Computed values

Nb₄CuSn (I422); DFT-HSE06; C33 311.1 GPa; C44 111.0 GPa; Poisson's ratio (Voigt–Reuss–Hill average) 0.285; isotropic aggregate V_P 5.867 km s⁻¹; transverse acoustic velocity v_T in polycrystalline form 3.218 km s⁻¹; Debye temperature Θ_D from the average sound velocity 409.7 K
Ti₅Rh (P4/mmm); DFT-PBEsol; C33 158.1 GPa; C44 79.81 GPa; orientationally averaged unscreened plasma frequency 4.362 eV; Drude plasma frequency for light polarized in the basal plane 5.058 eV; Drude plasma energy ħω_p along the c axis 2.436 eV; ⟨ρλ⟩ (orientational average) 8.119 10⁻¹⁶ Ω m²
Ti₄CuInN₂ (P6̄m2); DFT-PBEsol; C33 270.5 GPa; C44 38.06 GPa; Poisson's ratio (Voigt–Reuss–Hill average) 0.318; isotropic aggregate V_P 6.258 km s⁻¹; transverse acoustic velocity v_T in polycrystalline form 3.233 km s⁻¹; Debye temperature Θ_D from the average sound velocity 457.4 K
barium thioaluminate (I422); HISS; C33 113.8 GPa; C44 21.19 GPa; Poisson's ratio (Voigt–Reuss–Hill average) 0.253; isotropic aggregate V_P 4.677 km s⁻¹; transverse acoustic velocity v_T in polycrystalline form 2.689 km s⁻¹; Debye temperature Θ_D from the average sound velocity 302.3 K
SrMo₂Si₂C (P4/mmm); DFT-HSE06; C33 236.4 GPa; C44 95.42 GPa; Poisson's ratio (Voigt–Reuss–Hill average) 0.208; isotropic aggregate V_P 7.204 km s⁻¹; transverse acoustic velocity v_T in polycrystalline form 4.376 km s⁻¹; Debye temperature Θ_D from the average sound velocity 567.5 K
PdAuSn (I4mm); DFT-HSE06; C33 188.1 GPa; C44 19.63 GPa; Poisson's ratio (Voigt–Reuss–Hill average) 0.434
NbIr₃ (R3̄m); DFT-r2SCAN; C33 695.1 GPa; C44 204.3 GPa; max. Γ phonon freq. (computed cell) 218.6 cm-1; Poisson's ratio (Voigt–Reuss–Hill average) 0.230; isotropic aggregate V_P 5.855 km s⁻¹; transverse acoustic velocity v_T in polycrystalline form 3.466 km s⁻¹
Ti₄Ga₃ (P6/mmm); DFT-HSE06; C33 244.6 GPa; C44 107.3 GPa; Poisson's ratio (Voigt–Reuss–Hill average) 0.177; isotropic aggregate V_P 6.703 km s⁻¹; transverse acoustic velocity v_T in polycrystalline form 4.200 km s⁻¹; Debye temperature Θ_D from the average sound velocity 551.3 K
SrRuRhSi2 (I-4m2); DFT-PBEsol; C33 116.8 GPa; C44 74.48 GPa; orientationally averaged unscreened plasma frequency 3.986 eV; Drude plasma frequency for light polarized in the basal plane 3.466 eV; Drude plasma energy ħω_p along the c axis 4.861 eV; ⟨ρλ⟩ (orientational average) 16.14 10⁻¹⁶ Ω m²
BaPd₂Ge (R3̄m); DFT-PBEsol; C33 92.63 GPa; C44 12.48 GPa; orientationally averaged unscreened plasma frequency 5.720 eV; Drude plasma frequency for light polarized in the basal plane 6.864 eV; Drude plasma energy ħω_p along the c axis 1.987 eV; ⟨ρλ⟩ (orientational average) 11.44 10⁻¹⁶ Ω m²
ordered HfSe₁.₅Te₀.₅ (P3m1); rVV10; C33 42.85 GPa; C44 11.17 GPa; Poisson's ratio (Voigt–Reuss–Hill average) 0.238
CaNiSi₂ (P6₃/mmc); DFT-PBEsol; C33 105.6 GPa; C44 56.96 GPa; Poisson's ratio (Voigt–Reuss–Hill average) 0.240; isotropic aggregate V_P 6.559 km s⁻¹; transverse acoustic velocity v_T in polycrystalline form 3.837 km s⁻¹; Debye temperature Θ_D from the average sound velocity 494.3 K
YTi₂InC (P4/mmm); SOGGA; C33 268.2 GPa; C44 66.66 GPa; Poisson's ratio (Voigt–Reuss–Hill average) 0.216; isotropic aggregate V_P 6.382 km s⁻¹; transverse acoustic velocity v_T in polycrystalline form 3.842 km s⁻¹; Debye temperature Θ_D from the average sound velocity 489.3 K
LiBaAs (P-6m2); DFT (LDA); C33 85.99 GPa; C44 19.84 GPa; Poisson's ratio (Voigt–Reuss–Hill average) 0.237; isotropic aggregate V_P 3.985 km s⁻¹; transverse acoustic velocity v_T in polycrystalline form 2.340 km s⁻¹; Debye temperature Θ_D from the average sound velocity 262.4 K
Ta2WMoP4 (P3m1); DFT-PBEsol; C33 469.2 GPa; C44 223.9 GPa; Poisson's ratio (Voigt–Reuss–Hill average) 0.245; isotropic aggregate V_P 6.236 km s⁻¹; transverse acoustic velocity v_T in polycrystalline form 3.624 km s⁻¹; Debye temperature Θ_D from the average sound velocity 487.9 K
ordered In₀.₅Ga₀.₂₅Al₀.₂₅P (P4̄m2); DFT-r2SCAN; C33 116.3 GPa; C44 55.64 GPa; Poisson's ratio (Voigt–Reuss–Hill average) 0.268; empirical-model Hv 6.477 GPa; isotropic aggregate V_P 5.758 km s⁻¹; transverse acoustic velocity v_T in polycrystalline form 3.241 km s⁻¹
ordered Cs₀.₅Na₀.₅InSi (P4mm); DFT-PBEsol; C33 19.87 GPa; C44 5.16 GPa; Poisson's ratio (Voigt–Reuss–Hill average) 0.313; isotropic aggregate V_P 2.795 km s⁻¹; transverse acoustic velocity v_T in polycrystalline form 1.459 km s⁻¹; Debye temperature Θ_D from the average sound velocity 157.1 K
Nb₅VC₆ (P3̄m1); DFT-PBEsol; C33 545.1 GPa; C44 250.2 GPa; Poisson's ratio (Voigt–Reuss–Hill average) 0.228; isotropic aggregate V_P 8.879 km s⁻¹; transverse acoustic velocity v_T in polycrystalline form 5.273 km s⁻¹; Debye temperature Θ_D from the average sound velocity 790.1 K
CSi2 (I-4m2); DFT-PBEsol; C33 289.0 GPa; C44 89.07 GPa; Poisson's ratio (Voigt–Reuss–Hill average) 0.300; empirical-model Hv 10.86 GPa; isotropic aggregate V_P 9.271 km s⁻¹; transverse acoustic velocity v_T in polycrystalline form 4.952 km s⁻¹
BaAl2AgGe (I4mm); DFT-PBEsol; C33 97.50 GPa; C44 51.14 GPa; orientationally averaged unscreened plasma frequency 3.648 eV; Drude plasma frequency for light polarized in the basal plane 4.346 eV; Drude plasma energy ħω_p along the c axis 1.462 eV; ⟨ρλ⟩ (orientational average) 26.26 10⁻¹⁶ Ω m²
Sc₆YN₇ (I4/mmm); DFT-PBEsol; C33 411.5 GPa; C44 159.3 GPa; Poisson's ratio (Voigt–Reuss–Hill average) 0.193; isotropic aggregate V_P 9.400 km s⁻¹; transverse acoustic velocity v_T in polycrystalline form 5.797 km s⁻¹; Debye temperature Θ_D from the average sound velocity 840.0 K
Ag₂InO₄ (I4₁/a); DFT-PBEsol; C33 206.1 GPa; C44 23.26 GPa; Poisson's ratio (Voigt–Reuss–Hill average) 0.395; isotropic aggregate V_P 4.887 km s⁻¹; transverse acoustic velocity v_T in polycrystalline form 2.034 km s⁻¹; Debye temperature Θ_D from the average sound velocity 300.2 K
Na₂TlPO₄ (I4̄2m); AM05; C33 49.73 GPa; C44 7.94 GPa; Poisson's ratio (Voigt–Reuss–Hill average) 0.374; isotropic aggregate V_P 3.744 km s⁻¹; transverse acoustic velocity v_T in polycrystalline form 1.680 km s⁻¹; Debye temperature Θ_D from the average sound velocity 230.3 K
NaBa2CsCl6 (R3); DFT-PBEsol; C33 19.75 GPa; C44 6.81 GPa; Poisson's ratio (Voigt–Reuss–Hill average) 0.359; isotropic aggregate V_P 2.862 km s⁻¹; transverse acoustic velocity v_T in polycrystalline form 1.341 km s⁻¹; Debye temperature Θ_D from the average sound velocity 136.5 K